First-principles data

monoclinic HfO2 [P21/c], +1% uniaxial strain along [010]; DFT-PBE; mean transverse strain: -0.395 %
In₂GaSbAs₂ [Imm2]; DFT-PBEsol; bulk modulus: 54 GPa
TaNbCo₄ [R3̄m], ferromagnetic configuration; DFT-PBEsol; net magnetic moment: 0.14 μB/atom
Ga3Al2AsSb4 [Imm2], +6.75% shear strain between [100] and [001]; PBE0 (remark: doubtful: the step to a band edge, which was taken from another method's bands, may not hold here); calculated band gap: 1.23 eV